DFT results

the first activated complex in the rupture of the Si-Ge bond of the SiGe model cluster SiH2(OH)-Ge(GeH3)3 by the F⁻ anion in aqueous medium (3 further explicit waters, etchant at 1 mol/L, associative path; at this point: Si-F forms) was studied in B3LYP-D4/C-PCM, where its distance between the central Si and the leaving Ge equals 2.426 angstrom, its modulus of the imaginary frequency ωi equals 142 cm⁻¹, its length of the forming Si–F bond equals 2.258 angstrom and its bond angle between the attacking and departing groups equals 177 deg.
Within rev-vdW-DF2, an adlayer of CoCp on Co/Si-terminated CoSi2(110) (cell cross-section 1.21 nm^2) (remark: not checked against measurements) is found to have an average formation energy per adsorbate with respect to solid Co, CH4 gas and H2 gas, 0.8 adsorbates/nm² of 4.14 eV, an average formation energy per adsorbate with respect to solid Co, CH4 gas and H2 gas, 1.6 adsorbates/nm² of 4.22 eV, an average formation energy per adsorbate with respect to solid Co, CH4 gas and H2 gas, 2.5 adsorbates/nm² of 4.42 eV and an average formation energy per adsorbate with respect to solid Co, CH4 gas and H2 gas, 3.3 adsorbates/nm² of 4.61 eV.
Within HSE06 on r2SCAN geometries, a Ga atom (bonded to 4 O at 1.82 to 1.89 Å) in amorphous In-Ga-Zn oxide (In:Ga:Zn = 1:1:2) (defect-free, quenched sample 2) (remark: such values missed their lab check; a learned potential made the glass) is found to have a ⁷¹Ga NMR quadrupolar coupling parameter C_Q of -13.0 MHz.
Mo(CO)6 adsorbed on a full inhibitor layer of butylphosphonic acid (bound by BuPO3H2 → PC4H10O3* + ½ H2; 5.4 per nm²) on clean (110) surface of tungsten (simulation cell cross-section 1.48 nm²) was studied in r2SCAN+rVV10, where its minimum O(molecule)–H(inhibitor) distance equals 2.56 angstrom, its precursor Mo height relative to the top of the undisturbed layer (highest heavy atom) equals 2.1 angstrom and its net molecular charge in the adsorbed state (Bader partitioning) equals -0.16 e.
Within DFT (r2SCAN), an O atom (bonded to 5 Zn; 3.59 Å from the defect) at interstitial H (charge +1; as a hydroxyl; nearest metals Zn at 2.4 Å, Zn at 2.6 Å, Zn at 2.6 Å, Zn at 2.6 Å and Zn at 2.7 Å) in amorphous indium zinc oxide with an atomic In:Zn ratio of 1:2 (remark: such values missed their lab check; a learned potential made the glass; the structure isn't a minimum in HSE06) is found to have a ¹⁷O quadrupolar coupling constant C_Q of 1.82 MHz and an EFG asymmetry parameter η of 0.39.
Within harmonic transition-state theory on r2SCAN+rVV10//rev-vdW-DF2, the bond-breaking step CCHCHCHC(C)CHC* → CCHC(C)CHCHCC* + H* on oxygen-precovered ruthenium (0001), 3.9 O nm⁻² (cell cross-section 1.02 nm^2) (remark: the same calculation in rev-vdW-DF2 missed its lab check on clean surfaces' barriers) is found to have a decadic logarithm of the forward rate coefficient in s⁻¹ at 200 °C of -3.1, a decadic logarithm of the forward rate coefficient in s⁻¹ at 300 °C of -0.2 and a decadic logarithm of the forward rate coefficient in s⁻¹ at 400 °C of 1.9.
the removal of one oxygen atom from an isolated GeOBr molecule to leave GeBr was studied in PBE0-D3(BJ)//ωB97X-D3(BJ) (remark: not checked against measurements), where its ΔE_diss(0 K) equals 4.01 eV.
A Cl atom (bonded to Cu of the surface) of the adsorbed product of the step HfCl4 → HfCl3* + Cl* on clean Cu2O(111) (adsorbate coverage of 0.81 per nm²) was studied in r2SCAN ΔSCF on r2SCAN+rVV10 geometries (remark: not checked against measurements; another termination may be more stable; the surface is metastable, as it has a lower form; the product may have lower forms), where its Cl 2p3/2 BE shift, initial-state part (reference: Cl bonded to Hf in gas-phase HfCl4) equals -1.70 eV.